Calculated properties

Crystal & Symmetry & Case & Method & Remark & Shortest Si–Si bond length at peak stress among bonds present in the unstrained crystal [Å] & max. Si-Si interatomic distance at max. stress (zero-strain neighbor list) [Å] & Minimum Hf–Si distance at maximum stress among atoms that are neighbors in the unstrained crystal [Å] & Longest Hf-Si distance at maximum stress among pairs that are neighbours in the undeformed lattice [Å] \\
\hline
HfSi2 & Cmcm & C49 structure, axes c < a < b, in tension along [001], other stresses relaxed & r²SCAN & past the first instability in r2SCAN & 2.7 & 2.86 & 2.75 & 3.00 \\